crystal  system  functional  result
gas-phase reaction Ir(dmap)3 → Ir(dmap)2 + dmap  dmap: 1-dimethylamino-2-propoxo  PBE0-D3(BJ)  Ir-O distance to the leaving ligand in the reactant 1.994 Å; Ir-N distance to the leaving ligand in the reactant 2.215 Å; total Wiberg-Mayer bond order to the leaving ligand 0.90; Bader charge on the leaving ligand in the reactant -0.43 e; electronic dissociation energy to unrelaxed fragments 505 kJ/mol
gas-phase reaction Ir(hfac)3 → Ir(hfac)2 + hfac  hfac: hexafluoroacetylacetonato  PBE0-D3(BJ)  Ir-O distance to the leaving ligand in the reactant 1.995 Å; total Wiberg-Mayer bond order to the leaving ligand 0.89; Bader charge on the leaving ligand in the reactant -0.57 e; electronic dissociation energy to unrelaxed fragments 552 kJ/mol